First-principles data

Crystal  System  Functional  Remark  Result
Cu on In's site near the interface of amorphous HfO2 on amorphous In3GaZn2O8  0.6 Å into the amorphous In3GaZn2O8 from interface 2, at a site bonded to 6 O  TASK  one site in one model; includes a wider rearrangement of the stack; involves a charge at which the stack's own anions bond to each other; not converged with the cell's size; a broken-symmetry spin state  effective correlation energy U (charge +1) -1.12 eV
reaction 2 Ni(acac)2(g) + 7 Al(C2H5)3(g) → Ni2Al3(s) + 4 Al(C2H5)2(acac)(g) + 13 C2H4(g) + 13/2 H2(g)  acac: acetylacetonate  rev-vdW-DF2  this method missed its lab check, putting depositions too far uphill  electronic reaction energy -0.71 eV; reaction free energy with each gas at 1 bar (200 °C) -10.97 eV; reaction free energy with each gas at 1 bar (300 °C) -12.74 eV; reaction free energy with each gas at 1 bar (400 °C) -14.50 eV